At the DFT-r2SCAN level, IrTe2 (space group No. 164) ((11-20) biaxial strain, ε = +1.5%) shows a DOS within ~0.2 eV of E_F of 0.548 states/eV per atom and a Fermi velocity averaged over the Fermi surface of 5.723 10⁵ m/s.